Calculated properties

## ordered Mg₀.₂₅Cd₀.₇₅S₀.₇₅Se₀.₂₅ in P3m1, pressure: 4 GPa
PET-MAD-S 1.6 (machine-learned potential) results
min. optical phonon freq. at Γ (imag. as negative): 26.97 cm-1

## Na₂Cu₂ZrO₄ in C2/m
r²SCAN results
calculated band-gap energy: 2.22 eV

## ordered Cd₀.₂₅Zn₀.₇₅S₀.₇₅Te₀.₂₅ in P3m1
r2SCAN+D4 results
E_form: -0.78 eV per atom

## TaAu in Cmmm
HSEsol results
atomic volume: 16.9 Å³ per atom